First-principles data

When Ga2AlBN4 (P3m1, trigonal) is calculated with r2SCAN, the theoretical density is 4.932 g/cm3, the mean nearest-neighbour (NN) spacing is 1.782 Å, the a is 3.035 Å, the unit-cell parameter c is 9.848 Å and the mean first-shell distance at the N site is 1.855 Å.

We ran r2SCAN on Na2SiSO6 (R3, rhombohedral) and found that its theoretical density is 3.449 g/cm3, its mean nearest-neighbour (NN) spacing is 1.798 Å, its a is 4.633 Å, its unit-cell parameter c is 15.70 Å and its ⟨dNN⟩ (S site, 6-fold coordination) is 1.684 Å.

When Pt (cubic, Fm-3m) is measured, the density is 21450 kg/m³, or 21.45 g/cm³ (293 K). When Pt (P63/mmc, hexagonal) is calculated with PBEsol, the theoretical density is 21.51 g/cm3, the mean nearest-neighbour (NN) spacing is 2.751 Å, the a is 2.751 Å, the unit-cell parameter c is 9.189 Å and the smallest separation between any platinum atom and another atom is 2.751 Å.

We ran r2SCAN on NaRbK2OI2 (I4mm, tetragonal) and found that its theoretical density is 3.161 g/cm3, its mean nearest-neighbour (NN) spacing is 2.787 Å, its a is 5.296 Å, its unit-cell parameter c is 17.09 Å and its mean first-shell distance at the Na site is 2.207 Å.

We ran r2SCAN on Ga4Al2As5P (Cm, monoclinic) and found that its theoretical density is 4.568 g/cm3, its mean nearest-neighbour (NN) spacing is 2.423 Å, its a is 20.64 Å, its b-axis length is 3.974 Å, its unit-cell parameter c is 6.546 Å and its cell angle beta (conventional cell) is 90.00 °.

We ran r2SCAN on K2PtTe2 (Cmc21, orthorhombic) and found that its theoretical density is 5.230 g/cm3, its mean nearest-neighbour (NN) spacing is 2.971 Å, its a is 4.000 Å, its b-axis length is 12.78 Å, its unit-cell parameter c is 13.13 Å and its ⟨dNN⟩ (Te site, 2-fold coordination) is 2.657 Å.

When SrLuAgSe3 (C2/m, monoclinic) is calculated with r2SCAN, the theoretical density is 6.572 g/cm3, the mean nearest-neighbour (NN) spacing is 2.794 Å, the a is 17.90 Å, the b-axis length is 4.082 Å, the unit-cell parameter c is 8.624 Å and the cell angle beta (conventional cell) is 103.1 °.

We ran HSE06 on CsTl2I3 (P-3m1, trigonal) and found that its theoretical density is 5.168 g/cm3, its mean nearest-neighbour (NN) spacing is 3.630 Å, its a is 5.186 Å, its unit-cell parameter c is 12.72 Å and its ⟨dNN⟩ (Tl site, 6-fold coordination) is 3.588 Å.

In experiments on GeSe2 (amorphous), the density is 4.22 g/cm³. We ran HSE06 on GeSe2 (P3121) and found that its theoretical density is 4.626 g/cm3, its mean nearest-neighbour (NN) spacing is 2.376 Å, its a is 6.215 Å, its unit-cell parameter c is 7.421 Å and its mean interatomic distance between selenium and its 2 nearest neighbouring atoms is 2.381 Å.

We ran r2SCAN on Ca2PtAu (P4/mmm) and found that its theoretical density is 8.826 g/cm3 and its mean nearest-neighbour (NN) spacing is 3.040 Å.

When CsCaInBr2Cl4 (C2, monoclinic) is calculated with r2SCAN, the theoretical density is 2.943 g/cm3, the mean nearest-neighbour (NN) spacing is 2.700 Å, the a is 7.099 Å, the b-axis length is 11.98 Å, the unit-cell parameter c is 7.830 Å and the cell angle beta (conventional cell) is 93.37 °.

We ran r2SCAN+rVV10 on ZnWS4 (P2/c) and found that its theoretical density is 5.080 g/cm3, its mean nearest-neighbour (NN) spacing is 2.278 Å, its a is 5.590 Å, its b-axis length is 7.727 Å, its unit-cell parameter c is 5.747 Å and its cell angle beta (conventional cell) is 96.22 °.

We ran r2SCAN on HfTi2GeO8 (Immm, orthorhombic) and found that its theoretical density is 6.157 g/cm3, its mean nearest-neighbour (NN) spacing is 1.931 Å, its a is 6.030 Å, its b-axis length is 6.478 Å, its unit-cell parameter c is 6.557 Å and its ⟨dNN⟩ (Ti site, 6-fold coordination) is 1.966 Å.

When Ga3P2As (C222, orthorhombic) is calculated with r2SCAN, the theoretical density is 4.551 g/cm3, the mean nearest-neighbour (NN) spacing is 2.379 Å, the a is 5.521 Å, the b-axis length is 16.56 Å, the unit-cell parameter c is 5.523 Å and the ⟨dNN⟩ (Ga site, 4-fold coordination) is 2.391 Å.

We ran r2SCAN on Ag3Co4Si4 (I-43m, cubic) and found that its theoretical density is 6.985 g/cm3, its mean nearest-neighbour (NN) spacing is 2.328 Å, its a is 6.835 Å and its ⟨dNN⟩ (Ag site, 8-fold coordination) is 2.812 Å.

Experiment gives unstrained InP (F-43m) a density of 4.81 g/cm³. When zinc-blende InP (+1.6% uniaxial strain along [110]) is calculated with r2SCAN, the theoretical density is 4.666 g/cm3, the mean nearest-neighbour (NN) spacing is 2.559 Å, the distance from indium to the closest atom in its first coordination shell is 2.559 Å, the first-shell In bond distance (max.) is 2.569 Å and the average transverse strain is -0.442 %.